Calculated properties

With vdW-DF-C09, we obtain for C4H12AuN2O6 in C2/c, #15 (at the lattice parameters of C4H12CuN2O6) a computed band gap E_g of 0.00 eV.